Relaxed structures from a DFT study of these cases:
- a 2-atom Ta cluster on bare β-Si3N4(0001)
- a single Ta adatom on bare β-Si3N4(0001)
- a 3-atom Ta cluster on bare β-Si3N4(0001)
- a 4-atom Ta cluster on bare β-Si3N4(0001)
- a 5-atom Ta cluster on bare β-Si3N4(0001)
- a 6-atom Ta cluster on bare β-Si3N4(0001)

They can include metastable forms and reference structures, such as a clean host or a free molecule. Learned potentials proposed many of the starting structures, and made any amorphous part.

A slab (H18N60Si45Ta5, net moment 1 μB), relaxed in r2SCAN+rVV10 with the first 60 atoms held:
128
Lattice="13.1581 0 0 -6.5791 11.3953 0 0 0 25.8" pbc="T T F"
H 10.907 0.976 2
H 6.859 1.36 2
H 1.971 1.461 2
H 4.328 4.775 2
H 0.28 5.159 2
H 8.55 5.26 2
H -2.251 8.573 2
H 6.859 8.957 2
H 1.971 9.058 2
H 4.547 1.866 2.36
H -0.658 2.726 2.36
H 9.269 3.005 2.36
H -2.032 5.664 2.36
H 5.922 6.525 2.36
H 2.69 6.803 2.36
H 4.547 9.463 2.36
H -0.657 10.323 2.36
H -3.889 10.601 2.36
N 8.772 0 3.197
Si 10.487 0.212 3.197
Si 7.731 1.379 3.197
Si 1.52 2.207 3.197
N -0.204 2.392 3.197
N 4.609 2.426 3.197
N 8.752 2.779 3.197
N 2.193 3.798 3.197
Si 3.908 4.011 3.197
Si 1.152 5.177 3.197
Si 8.099 6.006 3.197
N -1.97 6.225 3.197
N 6.376 6.19 3.197
N 2.173 6.577 3.197
N -4.386 7.597 3.197
Si -2.672 7.809 3.197
Si 7.731 8.975 3.197
Si 1.52 9.804 3.197
N -0.204 9.989 3.197
N 4.609 10.023 3.197
N -4.406 10.375 3.197
N 4.386 0 4.649
N 10.985 1.02 4.649
N 1.97 1.372 4.649
N 6.782 1.406 4.649
Si 5.059 1.591 4.649
Si -1.152 2.42 4.649
Si 9.251 3.586 4.649
N -2.193 3.798 4.649
N 4.406 4.818 4.649
N 0.203 5.205 4.649
N 8.549 5.171 4.649
Si -1.52 5.39 4.649
Si 5.427 6.218 4.649
Si 2.672 7.384 4.649
N 4.386 7.597 4.649
N -2.173 8.617 4.649
N 1.97 8.969 4.649
N 6.782 9.003 4.649
Si 5.059 9.188 4.649
Si -1.152 10.017 4.649
Si -3.908 11.183 4.649
Si 1.177 5.163 6.042
N -0.167 9.964 6.043
N 8.777 0.024 6.092
Si 10.492 0.214 6.092
Si 7.756 1.428 6.115
Si 1.5 2.207 6.097
N -0.226 2.375 6.117
N 4.623 2.421 6.096
N 8.741 2.848 6.125
N 2.211 3.794 6.108
Si 3.925 4.011 6.114
Si 8.061 5.978 6.094
N -1.941 6.215 6.112
N 6.329 6.178 6.132
N 2.154 6.603 6.131
N 8.735 7.577 6.125
Si -2.707 7.773 6.073
Si 7.714 8.975 6.134
Si 1.567 9.839 6.08
N 4.645 10.022 6.131
N -4.392 10.366 6.073
Si -1.124 9.912 7.415
N 10.82 1.147 7.477
N 2.063 1.383 7.495
N 6.788 1.356 7.529
Si 5.123 1.601 7.538
N 0.197 4.959 7.46
N -2.262 8.646 7.468
N 2.02 9.054 7.537
Si -3.867 11.206 7.467
Si -1.188 2.422 7.603
N 4.315 4.859 7.593
N 8.645 5.235 7.569
Si -1.488 5.394 7.596
Si 2.63 7.446 7.617
N 6.842 9.055 7.646
Si 9.21 3.55 7.715
Si 5.41 6.241 7.675
N 4.349 7.646 7.739
Si 5.087 9.263 7.679
N -2.119 11.356 7.661
N -2.194 3.837 7.758
Si 1.314 5.051 8.7
Si 7.978 6.235 8.774
N 4.57 2.432 8.933
N -1.47 6.525 8.921
N -0.242 9.761 8.923
N -4.118 10.346 8.924
Si 10.299 0.405 8.985
N -0.172 2.026 8.971
N 8.679 2.713 9.047
N 6.392 6.244 9.028
N 1.702 6.663 8.956
N 4.756 10.349 8.98
Si 7.556 1.468 9.147
Si 1.586 1.972 9.098
Si 3.941 4.022 9.088
Si -2.579 7.886 9.072
Si 1.577 9.792 9.094
N 2.159 3.714 9.221
Si 7.77 9.122 9.182
N 8.643 0.03 9.255
N -4.308 7.612 9.26
Ta 0.043 7.835 9.591
Ta -2.096 10.559 9.763
Ta 12.618 0.282 9.884
Ta 4.752 1.47 10.619
Ta -4.509 11.313 10.685

A slab (H18N60Si45Ta5, net moment 3 μB), relaxed in r2SCAN+rVV10 with the first 60 atoms held:
128
Lattice="13.1581 0 0 -6.5791 11.3953 0 0 0 25.8" pbc="T T F"
H 10.907 0.976 2
H 6.859 1.36 2
H 1.971 1.461 2
H 4.328 4.775 2
H 0.28 5.159 2
H 8.55 5.26 2
H -2.251 8.573 2
H 6.859 8.957 2
H 1.971 9.058 2
H 4.547 1.866 2.36
H -0.658 2.726 2.36
H 9.269 3.005 2.36
H -2.032 5.664 2.36
H 5.922 6.525 2.36
H 2.69 6.803 2.36
H 4.547 9.463 2.36
H -0.657 10.323 2.36
H -3.889 10.601 2.36
N 8.772 0 3.197
Si 10.487 0.212 3.197
Si 7.731 1.379 3.197
Si 1.52 2.207 3.197
N -0.204 2.392 3.197
N 4.609 2.426 3.197
N 8.752 2.779 3.197
N 2.193 3.798 3.197
Si 3.908 4.011 3.197
Si 1.152 5.177 3.197
Si 8.099 6.006 3.197
N -1.97 6.225 3.197
N 6.376 6.19 3.197
N 2.173 6.577 3.197
N -4.386 7.597 3.197
Si -2.672 7.809 3.197
Si 7.731 8.975 3.197
Si 1.52 9.804 3.197
N -0.204 9.989 3.197
N 4.609 10.023 3.197
N -4.406 10.375 3.197
N 4.386 0 4.649
N 10.985 1.02 4.649
N 1.97 1.372 4.649
N 6.782 1.406 4.649
Si 5.059 1.591 4.649
Si -1.152 2.42 4.649
Si 9.251 3.586 4.649
N -2.193 3.798 4.649
N 4.406 4.818 4.649
N 0.203 5.205 4.649
N 8.549 5.171 4.649
Si -1.52 5.39 4.649
Si 5.427 6.218 4.649
Si 2.672 7.384 4.649
N 4.386 7.597 4.649
N -2.173 8.617 4.649
N 1.97 8.969 4.649
N 6.782 9.003 4.649
Si 5.059 9.188 4.649
Si -1.152 10.017 4.649
Si -3.908 11.183 4.649
Si 10.477 0.197 6.069
Si 7.733 1.41 6.112
Si 1.511 2.221 6.073
N -0.216 2.35 6.106
N 4.607 2.404 6.096
N 8.772 2.788 6.091
N 2.202 3.82 6.131
Si 3.929 3.998 6.11
Si 1.168 5.209 6.076
Si 8.078 5.99 6.123
N -1.933 6.204 6.116
N 6.361 6.203 6.089
N 2.172 6.617 6.115
N -4.366 7.576 6.14
Si -2.646 7.778 6.079
Si 7.75 8.974 6.07
Si 1.478 9.803 6.074
N -0.244 9.971 6.122
N 4.648 10.029 6.106
N -4.429 10.406 6.107
N 2.165 11.393 6.136
N 10.875 1.048 7.534
N 2.061 1.456 7.543
N 0.239 5.147 7.546
Si 5.391 6.289 7.549
N 6.811 8.878 7.533
N 1.994 9.025 7.542
Si 5.013 1.543 7.57
N 6.78 1.533 7.582
Si -1.145 2.377 7.627
Si 9.325 3.573 7.564
N -2.15 3.787 7.587
N 4.498 4.776 7.558
N 8.448 5.102 7.589
Si -1.483 5.379 7.637
Si 2.652 7.416 7.636
N 4.366 7.639 7.595
N -2.239 8.61 7.559
Si 5.096 9.21 7.625
Si -1.18 9.99 7.646
Si -3.95 11.198 7.632
N -2.221 11.371 7.615
Ta 6.588 3.819 8.434
Si 1.342 2.384 8.777
Si 1.378 5.244 8.802
Si -2.749 7.561 8.802
Si -5.187 9.022 8.768
Si 1.355 9.962 8.799
Si 3.864 11.359 8.766
N 4.725 2.542 8.941
N 8.676 2.793 8.927
N 6.38 6.068 8.919
N -0.24 2.312 9.03
N -1.974 6.174 9.028
N 2.187 6.613 9.031
N -0.234 10.037 9.038
N 4.705 10.021 9.035
N -4.451 10.423 9.026
Si 7.682 1.377 9.219
N 2.168 3.798 9.249
Si 3.971 4.105 9.238
N 2.227 11.361 9.247
Si 8.089 5.882 9.301
N 8.765 7.596 9.269
Ta 5.729 2.067 10.742
Ta 7.844 3.641 10.688
Ta 5.622 5.214 10.718
Ta 5.856 3.586 12.687

A slab (H18N60Si45Ta5, net moment 3 μB), relaxed in r2SCAN+rVV10 with the first 60 atoms held:
128
Lattice="13.1581 0 0 -6.5791 11.3953 0 0 0 25.8" pbc="T T F"
H 10.907 0.976 2
H 6.859 1.36 2
H 1.971 1.461 2
H 4.328 4.775 2
H 0.28 5.159 2
H 8.55 5.26 2
H -2.251 8.573 2
H 6.859 8.957 2
H 1.971 9.058 2
H 4.547 1.866 2.36
H -0.658 2.726 2.36
H 9.269 3.005 2.36
H -2.032 5.664 2.36
H 5.922 6.525 2.36
H 2.69 6.803 2.36
H 4.547 9.463 2.36
H -0.657 10.323 2.36
H -3.889 10.601 2.36
N 8.772 0 3.197
Si 10.487 0.212 3.197
Si 7.731 1.379 3.197
Si 1.52 2.207 3.197
N -0.204 2.392 3.197
N 4.609 2.426 3.197
N 8.752 2.779 3.197
N 2.193 3.798 3.197
Si 3.908 4.011 3.197
Si 1.152 5.177 3.197
Si 8.099 6.006 3.197
N -1.97 6.225 3.197
N 6.376 6.19 3.197
N 2.173 6.577 3.197
N -4.386 7.597 3.197
Si -2.672 7.809 3.197
Si 7.731 8.975 3.197
Si 1.52 9.804 3.197
N -0.204 9.989 3.197
N 4.609 10.023 3.197
N -4.406 10.375 3.197
N 4.386 0 4.649
N 10.985 1.02 4.649
N 1.97 1.372 4.649
N 6.782 1.406 4.649
Si 5.059 1.591 4.649
Si -1.152 2.42 4.649
Si 9.251 3.586 4.649
N -2.193 3.798 4.649
N 4.406 4.818 4.649
N 0.203 5.205 4.649
N 8.549 5.171 4.649
Si -1.52 5.39 4.649
Si 5.427 6.218 4.649
Si 2.672 7.384 4.649
N 4.386 7.597 4.649
N -2.173 8.617 4.649
N 1.97 8.969 4.649
N 6.782 9.003 4.649
Si 5.059 9.188 4.649
Si -1.152 10.017 4.649
Si -3.908 11.183 4.649
Si 1.182 5.172 6.042
N -0.16 9.973 6.042
N 8.776 0.039 6.123
Si 10.499 0.222 6.136
Si 7.739 1.429 6.115
Si 1.52 2.22 6.092
N -0.213 2.384 6.087
N 4.59 2.422 6.065
N 8.746 2.841 6.122
N 2.214 3.808 6.107
Si 3.93 4.031 6.146
Si 8.046 5.967 6.094
N -1.936 6.214 6.115
N 6.325 6.171 6.134
N 2.151 6.618 6.135
N 8.747 7.551 6.123
Si -2.702 7.77 6.076
Si 7.728 8.954 6.13
Si 1.576 9.842 6.089
N 4.658 10.031 6.137
N -4.387 10.349 6.06
Si -1.116 9.904 7.416
Si -3.885 11.205 7.447
N 10.823 1.176 7.543
N 2.056 1.377 7.483
N 6.734 1.44 7.514
Si 5.048 1.592 7.491
Si -1.157 2.453 7.545
N 0.209 4.962 7.456
N -2.25 8.636 7.477
N 4.335 4.833 7.639
N 8.606 5.19 7.585
Si -1.456 5.415 7.599
Si 2.636 7.457 7.625
N 6.883 9.002 7.637
N 2.032 9.079 7.559
N -2.135 11.332 7.634
Si 9.246 3.563 7.656
N -2.182 3.852 7.748
Si 5.398 6.219 7.691
N 4.354 7.643 7.73
Si 5.14 9.229 7.653
Si 1.338 5.034 8.701
Si 7.984 6.253 8.771
N -0.163 2.018 8.874
N 4.458 2.389 8.862
N -1.448 6.517 8.936
N 1.7 6.665 8.946
N -0.254 9.766 8.929
N -4.16 10.38 8.912
N 8.801 2.538 8.974
N 6.406 6.285 9.028
N 5.02 10.287 8.982
Si 9.888 1.128 9.101
Si 1.586 1.976 9.1
Si -2.553 7.871 9.089
Si 1.585 9.835 9.119
Si 7.35 1.455 9.169
N 2.128 3.693 9.229
Si 7.779 9.094 9.219
N 8.512 0.097 9.295
Si 4.013 4.077 9.298
N -4.269 7.593 9.251
Ta 0.071 7.846 9.583
Ta -2.171 10.534 9.748
Ta 12.297 0.38 9.77
Ta 4.708 1.56 10.544
Ta -4.57 11.276 10.692

A slab (H18N60Si45Ta5, net moment 3 μB), relaxed in PBEsol with the first 60 atoms held:
128
Lattice="13.1581 0 0 -6.5791 11.3953 0 0 0 25.8" pbc="T T F"
H 10.907 0.976 2
H 6.859 1.36 2
H 1.971 1.461 2
H 4.328 4.775 2
H 0.28 5.159 2
H 8.55 5.26 2
H -2.251 8.573 2
H 6.859 8.957 2
H 1.971 9.058 2
H 4.547 1.866 2.36
H -0.658 2.726 2.36
H 9.269 3.005 2.36
H -2.032 5.664 2.36
H 5.922 6.525 2.36
H 2.69 6.803 2.36
H 4.547 9.463 2.36
H -0.657 10.323 2.36
H -3.889 10.601 2.36
N 8.772 0 3.197
Si 10.487 0.212 3.197
Si 7.731 1.379 3.197
Si 1.52 2.207 3.197
N -0.204 2.392 3.197
N 4.609 2.426 3.197
N 8.752 2.779 3.197
N 2.193 3.798 3.197
Si 3.908 4.011 3.197
Si 1.152 5.177 3.197
Si 8.099 6.006 3.197
N -1.97 6.225 3.197
N 6.376 6.19 3.197
N 2.173 6.577 3.197
N -4.386 7.597 3.197
Si -2.672 7.809 3.197
Si 7.731 8.975 3.197
Si 1.52 9.804 3.197
N -0.204 9.989 3.197
N 4.609 10.023 3.197
N -4.406 10.375 3.197
N 4.386 0 4.649
N 10.985 1.02 4.649
N 1.97 1.372 4.649
N 6.782 1.406 4.649
Si 5.059 1.591 4.649
Si -1.152 2.42 4.649
Si 9.251 3.586 4.649
N -2.193 3.798 4.649
N 4.406 4.818 4.649
N 0.203 5.205 4.649
N 8.549 5.171 4.649
Si -1.52 5.39 4.649
Si 5.427 6.218 4.649
Si 2.672 7.384 4.649
N 4.386 7.597 4.649
N -2.173 8.617 4.649
N 1.97 8.969 4.649
N 6.782 9.003 4.649
Si 5.059 9.188 4.649
Si -1.152 10.017 4.649
Si -3.908 11.183 4.649
N -0.158 9.973 6.05
N 8.777 0.042 6.125
Si 10.499 0.23 6.138
Si 7.737 1.428 6.121
Si 1.526 2.217 6.099
N -0.209 2.38 6.095
N 4.596 2.428 6.073
N 8.744 2.844 6.129
N 2.216 3.808 6.12
Si 1.178 5.17 6.052
Si 8.047 5.957 6.105
N -1.937 6.213 6.121
N 6.322 6.171 6.143
N 2.147 6.619 6.142
N 8.743 7.546 6.136
Si -2.704 7.772 6.08
Si 7.721 8.948 6.135
Si 1.58 9.843 6.093
N 4.655 10.034 6.14
N -4.389 10.343 6.063
Si 3.934 4.039 6.157
Si -1.112 9.904 7.435
N 10.815 1.19 7.54
N 2.071 1.375 7.493
N 6.741 1.429 7.529
Si 5.05 1.597 7.509
N 0.201 4.947 7.47
N -2.261 8.645 7.479
Si -3.878 11.191 7.458
Si -1.146 2.453 7.564
N 8.614 5.183 7.6
Si -1.466 5.423 7.613
Si 2.633 7.453 7.635
N 6.874 9.003 7.645
N 2.042 9.083 7.565
Si 9.25 3.545 7.676
N 4.325 4.849 7.654
Si 5.401 6.231 7.703
N 4.353 7.653 7.748
Si 5.128 9.242 7.66
N -2.131 11.336 7.661
N -2.178 3.851 7.782
Si 1.351 5.029 8.708
Si 7.987 6.268 8.775
N -0.151 1.989 8.9
N 4.473 2.412 8.885
N -1.44 6.545 8.943
N -4.152 10.355 8.929
N 8.806 2.522 9.005
N 1.686 6.676 8.964
N -0.254 9.77 8.965
N 5.037 10.316 8.991
Si 9.915 1.11 9.112
Si 1.615 1.964 9.118
N 6.403 6.301 9.055
Si -2.552 7.917 9.109
Si 1.597 9.814 9.136
Si 7.351 1.429 9.19
Si 7.752 9.089 9.227
N 8.53 0.081 9.328
N 2.138 3.688 9.267
Si 4.018 4.1 9.328
N -4.271 7.608 9.286
Ta 0.062 7.839 9.599
Ta 12.35 0.366 9.83
Ta -2.147 10.571 9.758
Ta 4.726 1.564 10.561
Ta -4.579 11.263 10.674

A slab (H18N60Si45Ta5, net moment 3 μB), relaxed in rev-vdW-DF2 with the first 60 atoms held:
128
Lattice="13.1581 0 0 -6.5791 11.3953 0 0 0 25.8" pbc="T T F"
H 10.907 0.976 2
H 6.859 1.36 2
H 1.971 1.461 2
H 4.328 4.775 2
H 0.28 5.159 2
H 8.55 5.26 2
H -2.251 8.573 2
H 6.859 8.957 2
H 1.971 9.058 2
H 4.547 1.866 2.36
H -0.658 2.726 2.36
H 9.269 3.005 2.36
H -2.032 5.664 2.36
H 5.922 6.525 2.36
H 2.69 6.803 2.36
H 4.547 9.463 2.36
H -0.657 10.323 2.36
H -3.889 10.601 2.36
N 8.772 0 3.197
Si 10.487 0.212 3.197
Si 7.731 1.379 3.197
Si 1.52 2.207 3.197
N -0.204 2.392 3.197
N 4.609 2.426 3.197
N 8.752 2.779 3.197
N 2.193 3.798 3.197
Si 3.908 4.011 3.197
Si 1.152 5.177 3.197
Si 8.099 6.006 3.197
N -1.97 6.225 3.197
N 6.376 6.19 3.197
N 2.173 6.577 3.197
N -4.386 7.597 3.197
Si -2.672 7.809 3.197
Si 7.731 8.975 3.197
Si 1.52 9.804 3.197
N -0.204 9.989 3.197
N 4.609 10.023 3.197
N -4.406 10.375 3.197
N 4.386 0 4.649
N 10.985 1.02 4.649
N 1.97 1.372 4.649
N 6.782 1.406 4.649
Si 5.059 1.591 4.649
Si -1.152 2.42 4.649
Si 9.251 3.586 4.649
N -2.193 3.798 4.649
N 4.406 4.818 4.649
N 0.203 5.205 4.649
N 8.549 5.171 4.649
Si -1.52 5.39 4.649
Si 5.427 6.218 4.649
Si 2.672 7.384 4.649
N 4.386 7.597 4.649
N -2.173 8.617 4.649
N 1.97 8.969 4.649
N 6.782 9.003 4.649
Si 5.059 9.188 4.649
Si -1.152 10.017 4.649
Si -3.908 11.183 4.649
N 8.774 0.041 6.131
Si 10.498 0.231 6.145
Si 7.733 1.431 6.128
Si 1.525 2.213 6.105
N -0.212 2.376 6.103
N 4.592 2.422 6.08
N 8.744 2.845 6.135
N 2.215 3.806 6.122
Si 1.176 5.171 6.057
Si 8.049 5.961 6.109
N -1.932 6.214 6.128
N 6.324 6.172 6.145
N 2.146 6.62 6.145
N 8.747 7.549 6.138
Si -2.699 7.775 6.089
Si 7.721 8.95 6.14
Si 1.576 9.84 6.1
N -0.164 9.973 6.059
N 4.655 10.034 6.145
N -4.386 10.347 6.07
Si 3.934 4.037 6.16
N 2.068 1.375 7.506
N 6.737 1.439 7.541
Si 5.045 1.607 7.526
N 0.208 4.952 7.482
N -2.262 8.643 7.498
Si -1.111 9.904 7.452
Si -3.883 11.189 7.474
N 10.811 1.187 7.555
Si -1.146 2.446 7.577
N 8.608 5.186 7.609
Si -1.459 5.423 7.624
Si 2.629 7.453 7.643
N 2.037 9.083 7.577
Si 9.248 3.553 7.683
N 4.332 4.842 7.658
Si 5.4 6.226 7.707
N 6.872 9.002 7.651
Si 5.127 9.239 7.669
N -2.132 11.339 7.685
N -2.176 3.851 7.786
N 4.351 7.647 7.751
Si 1.339 5.025 8.739
Si 7.986 6.244 8.812
N -0.157 1.986 8.925
N 4.486 2.414 8.921
N 8.805 2.539 9.021
N -1.438 6.54 8.964
N 1.692 6.67 8.984
N -0.252 9.766 8.983
N 5.016 10.297 9.016
N -4.168 10.363 8.951
Si 9.908 1.123 9.135
Si 1.612 1.967 9.135
N 6.398 6.3 9.067
Si -2.555 7.905 9.133
Si 7.348 1.444 9.208
Si 7.744 9.083 9.248
Si 1.604 9.816 9.158
N 8.525 0.09 9.334
N 2.136 3.688 9.288
N -4.276 7.597 9.303
Si 4.036 4.12 9.355
Ta 0.071 7.834 9.65
Ta -2.149 10.564 9.798
Ta 12.324 0.355 9.861
Ta 4.747 1.558 10.606
Ta -4.579 11.272 10.72

A slab (H18N60Si45Ta5, net moment 3 μB), relaxed in PBEsol with the first 60 atoms held:
128
Lattice="13.1581 0 0 -6.5791 11.3953 0 0 0 25.8" pbc="T T F"
H 10.907 0.976 2
H 6.859 1.36 2
H 1.971 1.461 2
H 4.328 4.775 2
H 0.28 5.159 2
H 8.55 5.26 2
H -2.251 8.573 2
H 6.859 8.957 2
H 1.971 9.058 2
H 4.547 1.866 2.36
H -0.658 2.726 2.36
H 9.269 3.005 2.36
H -2.032 5.664 2.36
H 5.922 6.525 2.36
H 2.69 6.803 2.36
H 4.547 9.463 2.36
H -0.657 10.323 2.36
H -3.889 10.601 2.36
N 8.772 0 3.197
Si 10.487 0.212 3.197
Si 7.731 1.379 3.197
Si 1.52 2.207 3.197
N -0.204 2.392 3.197
N 4.609 2.426 3.197
N 8.752 2.779 3.197
N 2.193 3.798 3.197
Si 3.908 4.011 3.197
Si 1.152 5.177 3.197
Si 8.099 6.006 3.197
N -1.97 6.225 3.197
N 6.376 6.19 3.197
N 2.173 6.577 3.197
N -4.386 7.597 3.197
Si -2.672 7.809 3.197
Si 7.731 8.975 3.197
Si 1.52 9.804 3.197
N -0.204 9.989 3.197
N 4.609 10.023 3.197
N -4.406 10.375 3.197
N 4.386 0 4.649
N 10.985 1.02 4.649
N 1.97 1.372 4.649
N 6.782 1.406 4.649
Si 5.059 1.591 4.649
Si -1.152 2.42 4.649
Si 9.251 3.586 4.649
N -2.193 3.798 4.649
N 4.406 4.818 4.649
N 0.203 5.205 4.649
N 8.549 5.171 4.649
Si -1.52 5.39 4.649
Si 5.427 6.218 4.649
Si 2.672 7.384 4.649
N 4.386 7.597 4.649
N -2.173 8.617 4.649
N 1.97 8.969 4.649
N 6.782 9.003 4.649
Si 5.059 9.188 4.649
Si -1.152 10.017 4.649
Si -3.908 11.183 4.649
Si 10.474 0.202 6.077
Si 7.725 1.41 6.12
Si 1.518 2.221 6.081
N -0.213 2.35 6.11
N 4.601 2.405 6.1
N 8.772 2.784 6.095
N 2.203 3.823 6.147
Si 3.933 4.005 6.119
Si 1.162 5.208 6.085
Si 8.084 5.983 6.133
N -1.934 6.204 6.123
N 6.366 6.206 6.093
N 2.172 6.616 6.122
Si -2.643 7.783 6.089
Si 7.748 8.968 6.078
Si 1.48 9.799 6.083
N -0.244 9.971 6.129
N 4.646 10.032 6.112
N -4.431 10.404 6.113
N -4.363 7.574 6.158
N 2.162 11.392 6.152
N 10.871 1.059 7.542
N 6.803 8.866 7.54
N 2.073 1.455 7.552
N 6.775 1.55 7.595
Si 5.003 1.553 7.583
Si -1.135 2.381 7.636
Si 9.321 3.559 7.575
N -2.15 3.785 7.597
N 4.514 4.772 7.573
N 0.231 5.147 7.558
N 8.439 5.09 7.605
Si -1.495 5.383 7.648
Si 5.403 6.291 7.559
Si 2.654 7.405 7.648
N 4.367 7.639 7.606
N -2.235 8.616 7.573
N 1.998 9.02 7.555
Si 5.088 9.215 7.635
Si -3.951 11.188 7.642
N -2.221 11.373 7.629
Si -1.17 9.998 7.658
Ta 6.59 3.814 8.433
Si 1.346 2.384 8.789
Si 1.38 5.234 8.816
Si -2.764 7.562 8.813
Si -5.188 9.017 8.777
Si 1.365 9.971 8.813
Si 3.865 11.362 8.776
N 8.659 2.795 8.948
N 6.387 6.046 8.938
N 4.732 2.56 8.963
N -0.243 2.31 9.055
N -1.999 6.162 9.054
N 2.207 6.601 9.058
N 4.708 10.019 9.059
N -0.23 10.067 9.063
N -4.45 10.424 9.051
Si 7.661 1.37 9.243
N 2.172 3.795 9.29
Si 3.977 4.131 9.266
Si 8.107 5.861 9.332
N 8.755 7.591 9.309
N 2.232 11.369 9.286
Ta 7.832 3.619 10.712
Ta 5.659 5.212 10.734
Ta 5.718 2.072 10.751
Ta 5.846 3.574 12.702

A slab (H18N60Si45Ta5, net moment 3 μB), relaxed in rev-vdW-DF2 with the first 60 atoms held:
128
Lattice="13.1581 0 0 -6.5791 11.3953 0 0 0 25.8" pbc="T T F"
H 10.907 0.976 2
H 6.859 1.36 2
H 1.971 1.461 2
H 4.328 4.775 2
H 0.28 5.159 2
H 8.55 5.26 2
H -2.251 8.573 2
H 6.859 8.957 2
H 1.971 9.058 2
H 4.547 1.866 2.36
H -0.658 2.726 2.36
H 9.269 3.005 2.36
H -2.032 5.664 2.36
H 5.922 6.525 2.36
H 2.69 6.803 2.36
H 4.547 9.463 2.36
H -0.657 10.323 2.36
H -3.889 10.601 2.36
N 8.772 0 3.197
Si 10.487 0.212 3.197
Si 7.731 1.379 3.197
Si 1.52 2.207 3.197
N -0.204 2.392 3.197
N 4.609 2.426 3.197
N 8.752 2.779 3.197
N 2.193 3.798 3.197
Si 3.908 4.011 3.197
Si 1.152 5.177 3.197
Si 8.099 6.006 3.197
N -1.97 6.225 3.197
N 6.376 6.19 3.197
N 2.173 6.577 3.197
N -4.386 7.597 3.197
Si -2.672 7.809 3.197
Si 7.731 8.975 3.197
Si 1.52 9.804 3.197
N -0.204 9.989 3.197
N 4.609 10.023 3.197
N -4.406 10.375 3.197
N 4.386 0 4.649
N 10.985 1.02 4.649
N 1.97 1.372 4.649
N 6.782 1.406 4.649
Si 5.059 1.591 4.649
Si -1.152 2.42 4.649
Si 9.251 3.586 4.649
N -2.193 3.798 4.649
N 4.406 4.818 4.649
N 0.203 5.205 4.649
N 8.549 5.171 4.649
Si -1.52 5.39 4.649
Si 5.427 6.218 4.649
Si 2.672 7.384 4.649
N 4.386 7.597 4.649
N -2.173 8.617 4.649
N 1.97 8.969 4.649
N 6.782 9.003 4.649
Si 5.059 9.188 4.649
Si -1.152 10.017 4.649
Si -3.908 11.183 4.649
Si 10.477 0.201 6.083
Si 7.725 1.41 6.125
Si 1.516 2.22 6.087
N -0.216 2.349 6.118
N 4.604 2.404 6.106
N 8.771 2.787 6.102
N 2.203 3.822 6.147
Si 3.933 4.005 6.124
Si 1.163 5.209 6.09
Si 8.083 5.982 6.138
N -1.934 6.202 6.128
N 6.363 6.204 6.1
N 2.173 6.617 6.127
Si -2.643 7.782 6.094
Si 7.748 8.97 6.084
Si 1.48 9.799 6.089
N -0.245 9.972 6.134
N 4.649 10.03 6.118
N -4.43 10.407 6.12
N -4.364 7.574 6.157
N 2.163 11.392 6.153
N 10.872 1.05 7.555
N 2.065 1.459 7.565
N 6.777 1.541 7.607
Si 5.004 1.552 7.593
Si -1.139 2.375 7.648
Si 9.322 3.56 7.589
N -2.149 3.785 7.607
N 4.505 4.775 7.585
N 8.443 5.094 7.617
N 0.235 5.151 7.567
Si 5.403 6.292 7.572
N 4.367 7.64 7.615
N -2.234 8.612 7.581
N 6.81 8.872 7.554
N 1.992 9.02 7.565
Si 5.095 9.215 7.646
N -2.222 11.372 7.637
Si -1.491 5.384 7.658
Si 2.652 7.408 7.657
Si -1.172 9.994 7.667
Si -3.954 11.194 7.653
Ta 6.591 3.815 8.457
Si 1.343 2.365 8.828
Si 1.358 5.243 8.85
Si -2.743 7.576 8.848
Si -5.2 9.03 8.813
Si 1.366 9.946 8.848
Si 3.879 11.367 8.812
N 4.725 2.552 8.98
N 8.669 2.789 8.967
N 6.385 6.061 8.959
N -0.252 2.306 9.075
N -1.988 6.165 9.07
N 2.202 6.606 9.073
N 4.715 10.013 9.078
N -0.234 10.056 9.079
N -4.449 10.435 9.07
Si 7.669 1.363 9.262
N 2.159 3.796 9.303
Si 3.964 4.125 9.28
N 8.765 7.604 9.324
N 2.235 11.355 9.301
Si 8.108 5.877 9.354
Ta 7.829 3.626 10.742
Ta 5.711 2.05 10.784
Ta 5.634 5.221 10.766
Ta 5.84 3.569 12.748
